Calculations on Mg₃TiRh₄ [P4/mmm, #123] with TM yield a volume of 14.5 Å³ per atom.